Sc2Co2Al (space group Immm)
functional: PBEsol+DMFT
largest screened d-shell local moment in the paramagnetic phase: 0.152 Bohr magnetons
largest unscreened (instantaneous) d-shell local moment: 1.408 Bohr magnetons
quasiparticle mass enhancement: 1.226